First-principles data

Formula; Symmetry; Case; Theory; DD-RSH-CAM donor ionization energy of interstitial hydrogen (level below E_C) [eV]; DD-RSH-CAM acceptor transition level of the defect relative to the valence band maximum [eV]; DD-RSH-CAM energy separation between the deepest defect level and the nearer of the VBM and CBM [eV]; DD-RSH-CAM formation energy of H_i⁺ at the VBM referenced to H2 gas [eV]
triclinic Al2Ge5O13; No. 2; interstitial H (H_i); the study of a defect in DD-RSH-CAM (with r2SCAN+rVV10's lattice and size correction); 0.51; 5.71; 0.51; -3.01